Calculated properties

antipolar orthorhombic (Pbca) HfO2 with Y on 6.25% of the cation sites and H on 3.12% of the anion sites, stress-free, one quasi-random Hf30Y2O62H2 cell | r2SCAN+rVV10 | effective coordination number (ECN) of Y 6.9 | average bond length l$_{av}$ of Y 2.250 angstrom | effective coordination number (ECN) of Hf 6.8 | average bond length l$_{av}$ of Hf 2.132 angstrom | effective coordination number (ECN) of O 3.4 | average bond length l$_{av}$ of O 2.135 angstrom
hafnon (HfO$_4$Si), vacancy-assisted diffusion of substitutional C on O sites, path: the lowest for long-range travel along one line, charge -2 | r2SCAN meta-GGA (remark: a rival form or path lies close; not checked against measurements) | ΔV$_m$ (> 0 if the migration barrier rises under compression) 7.2 Å³ | strain derivative of the migration barrier for biaxial strain in the (001) plane (tensile positive) -49 meV/% | smallest signed change in migration barrier per unit tensile strain over all orientations, uniaxial stress along [100] -45 meV/% | largest (most positive) strain coefficient of the migration energy among orientations, under uniaxial tension along [100] -2 meV/%
reaction Al(acac)Cl2* → AlCl2* + acac* on Al/Cu-terminated θ-CuAl2(101), acac: acetylacetonate | optB88-vdW//rev-vdW-DF2 (remark: the same calculation in rev-vdW-DF2 missed its lab check; DFT didn't follow the whole path; the top lies below the separated reactants or products) | barrier height from the adsorbed reactant to the transition state 0.41 eV | transition-state energy referenced to the vapour-phase reactant -0.85 eV
the reaction HCOOH* → HCO* + OH* on Rh(111) precovered with 3.0 PF3 per nm², 1.01 nm² cell | RPBE//rev-vdW-DF2 (remark: the barrier may be too high, as the path starts above the reactants' lowest state) | barrier height from the adsorbed reactant to the transition state 0.92 eV | reverse activation energy relative to the separately adsorbed products 0.49 eV
clean Si(100)-p(2×2) surface with asymmetric dimers, N atom (bonded to 2 C and Ta, and to Si of the surface; one of 2 alike) of intact adsorbed Ta(NtBu)(NEt2)3, adsorbed at an areal density of 0.42/nm² | HSE06 ΔSCF on r2SCAN+rVV10 geometries (remark: not checked against measurements; at best metastable, as a reacted form is lower) | core-level N 1s binding-energy shift relative to N bonded to 2 C and Ta in gaseous Ta(NtBu)(NEt2)3 1.29 eV
RhSi [Pnma], Os migration by the vacancy mechanism, on Rh's site, paired with a vacancy of Rh, axes b < a < c | PBEsol on r2SCAN geometries (remark: not checked against measurements; activation energies built on it missed their lab check) | migration energy along [010] 3.26 eV | upper bound on E$_m$ for in-plane migration in (001) 3.33 eV | E$_m$ (3D), upper bound 4.20 eV | energy of the highest solute–vacancy exchange transition state above the lowest-energy solute–vacancy pair 3.26 eV
GaN, F-As pair (F$_\text{i}$–As$_\text{N}$), charge 0, spin 1/2, about Cs symmetry, nucleus: F with 3 Ga at 2.04 to 2.15 Å and 1 As at 2.15 Å, part of the defect, 2.15 Å from the atom with the most spin | r2SCAN on HSE06 geometries (remark: this charge is never the stable one) | Voronoi spin population of the atom 0.124 electrons
bare (100) face of TiN, Ga atom (in ClGa; bonded to Cl) of reacted GaCl3 (split into ClGa (on Ti) and 2 × Cl (on Ti)), adsorbed at an areal density of 0.86/nm² | r2SCAN+rVV10 (remark: other products may be lower) | bond distance R(Ga–Cl) 2.51 angstrom | vertical offset Δz from the highest non-H atom of the pre-adsorption surface 3.9 angstrom
the aqueous cleavage of the Si-O bond of Si(CH3)(OH)2-OSiH3 (a cluster model of a low-k organosilicate) by OH⁻, no further explicit waters, etchant at 1 mol/L, associative path | ωB97M-V/C-PCM//B3LYP-D4 (remark: this method missed its lab check; the change with temperature is unreliable; with so few waters the barrier may be far off) | per-bond log10 TST rate (rate in s⁻¹) for 1 M etchant at T = 80 °C 4.8
α-cristobalite SiO2(101) with 4.9 Si-H per nm², O atom (in C5H9O2; bonded to C, and to Si of the surface; accepting an H bond from O) of reacted acetylacetone (enol) (turned into C5H9O2 (with H from the slab, on Si)), coverage 0.61 per nm² | PBEsol ΔSCF on r2SCAN+rVV10 geometries (remark: its lab check passed, but had no case like this; other products may be lower) | O 1s binding energy (referenced to the vacuum level of the adsorbate-free surface, calibrated to one measured line) 537.62 eV | O 1s core-level shift with respect to the substrate line -0.08 eV
reaction SiH$_3$CH$_3$* → CH$_3$* + SiH$_3$* on Si-terminated CoSi$_2$(111) precovered with 3.6 CO per nm², cell cross-section 1.12 nm^2 | RPBE//rev-vdW-DF2 (remark: not checked against measurements) | surface reaction energy ΔE, each adsorbate in its own cell -0.10 eV
the gas-phase dissociative ionization e⁻ + GaMe2(iPr-amd) → GaMe2 + iPr-amd⁺ (rearranged) + 2 e⁻, iPr-amd: N,N'-diisopropylacetamidinato | PBE0-D3(BJ)//ωB97X-D3(BJ) (remark: not checked against measurements) | thermochemical threshold at 0 K 9.75 eV
bare (110) face of GaAs, F atom (in F3S, which has no bond to the surface; bonded to S; F-S 1.53 Å) of reacted SF6 (split into F3S (with no bond to the surface) and 3 × F (on Ga)), adsorbed at an areal density of 0.74/nm² | PBEsol ΔSCF on r2SCAN+rVV10 geometries (remark: not checked against measurements; other products may be lower; less sure, as electrons probably drifted into a level that the hole pulls down; a charge-transfer final state, so the main line may lie higher) | F 1s XPS chemical shift referenced to the F atom bonded to S in the free SF$_6$ molecule -1.67 eV
uncovered (111) face of copper, C atom (bonded to 2 H and 2 C; one of 2 alike) of intact adsorbed 3-hexyne, adsorbed at an areal density of 0.67/nm² | RPBE ΔSCF on r2SCAN+rVV10 geometries (remark: its lab check passed, but had no case like this) | E$_B$(C 1s) (E$_F$ = 0, calibrated to one experimental line) 284.66 eV
interstitial N$_2$ in amorphous In-Ga-O (In:Ga = 2:1), relative to N$_2$ gas with E$_F$ at the conduction band minimum, for a void-adjacent site whose q = 0 configuration is N$_2$ bound end-on to In at 2.45 Å, distal N not metal-bound | DD-PBE0 (remark: a learned potential made the glass; not checked against measurements; without dispersion; one site in one model) | E^f (q = 0) 1.01 eV
reactant complex of the gas-phase abstraction Ti(CH3)2Cp2 + NH2 → Ti(CH2)(CH3)Cp2 + NH3, doublet state | PW6B95-D3(BJ)//ωB97X-D3(BJ) (remark: not checked against measurements) | 298 K enthalpy referenced to the isolated reactants -7.3 kJ mol⁻¹